Formula	Space group	Theory	Remark	Energy of formation [eV/atom]	observed
ZnMoSb	I4mm	TM	-	0.0	-
NbTiHf2N4	P3m1	r2SCAN+rVV10	-	-1.8	-
IrNbW2	P42/mmc	HSE06	doubtful: it includes the strain energy of another functional's geometry	-0.2	-
Ir5Ag2	I4/mmm	r2SCAN	-	0.1	-
CdHg3SeTe3	Amm2	PBEsol+D3(BJ)	-	-0.1	-
Sn2Al2Mg4CaSr	Amm2	r2SCAN+D3(BJ)	doubtful: it includes the strain energy of another functional's geometry	-0.3	-
SnCd2Mg	P4/mmm	r2SCAN	-	0.0	-
Al4Pt2RhCu	P4mm	PET-OMat-S (machine-learned potential)	-	-0.8	-
NaGaPbO4	I-4	r2SCAN	-	-1.5	-
GaNi2Ti3	P4/mmm	WC	doubtful: it includes the strain energy of another functional's geometry	-0.4	-
A15 GaV3	-	SevenNet-0 (machine-learned potential)	-	-0.2	-
H4NI phase III	-	BEEF-vdW	-	-0.4	H4NI (Fm-3m): formation enthalpy -201.4 kJ/mol, or -0.3479 eV/atom (298 K)
PdCaO3	P6322	SCAN+rVV10	-	-1.8	-
LuLiTe2	R-3m	rSCAN	doubtful: it includes the strain energy of another functional's geometry	-1.5	-
Ga2Au2Ba	I4/mmm	SevenNet-0 (machine-learned potential)	-	-0.6	-
HfIr2Zn	P4/mmm	PBEsol	-	-0.7	-
SnOsVLi	F-43m	r2SCAN	-	-0.3	-
ScZnGaIn	Pmmm	PBEsol	-	-0.4	-
Li6TeO6	R-3	MACE-MPA-0 (machine-learned potential)	-	-1.9	-
SnPbSe2	P4/mmm	rVV10	-	-0.5	-
Sr4Te3	R-3m	r2SCAN	-	-1.7	-
Ti3MoSi2	P-3m1	r2SCAN	-	-0.6	-
Al2CS	I-42d	SCAN	doubtful: it includes the strain energy of another functional's geometry	-0.8	-
Ir2TaV5	P-4m2	PBEsol	-	-0.5	-